Computed values

compound & space group & system & theory & surface energy [J/m2] \\
\hline
LiMgBN$_2$(100) & I$\bar{4}$m2 & 7.6 Å film & SevenNet-0 (machine-learned potential) & 0.61 \\